{"compound": "Ca4Ag4BiSb3", "space_group": "Pm", "method": "HSE", "theoretical band gap [eV]": 0.4}